formula & space group & theory & E$_{form}$ [eV per atom] \\
\hline
InZnZr & C2/m, no. 12 & DFT-r2SCAN & -0.35 \\
C$_{12}$H$_{6}$MnN$_{2}$O$_{4}$ & C2/c, no. 15 & r²SCAN+rVV10 & -0.36 \\
Rh$_{2}$LaSi$_{2}$ & I4/mmm, no. 139 & DFT-r2SCAN & -1.13 \\
EuFrF$_{3}$ & Pm$\bar{3}$m, no. 221 & DFT-r2SCAN & -3.56 \\
Sn$_{5}$Rh$_{6}$B$_{2}$ & P$\bar{6}$2m, no. 189 & DFT-r2SCAN & -0.47 \\
NaPb2InCl8 & P2/m & r²SCAN+rVV10 & -1.52 \\
GaBi$_{25}$O$_{39}$ & P1, no. 1 & DFT-r2SCAN & -1.31 \\
Pd$_{3}$Ba$_{3}$Ge & Cmcm, no. 63 & DFT-r2SCAN & -0.60 \\